Pb3SnO6 [R-3], -1% uniaxial strain along [11-20] by DFT-LDA → mean atomic volume 13.8 A^3/atom